DFT results

* single adatom of F on a one-layer-thick MoTe2 sheet: r2SCAN+rVV10 nearest-neighbor Te distance at the lowest-energy site 2.07 Å, perpendicular height over the clean surface's highest atom, in the most favorable site 1.66 Å, Bader partial charge at the energetically preferred site -0.71 e, magnitude of the adatom's Hirshfeld magnetic moment (spin only) at the lowest-energy site 0.13 μB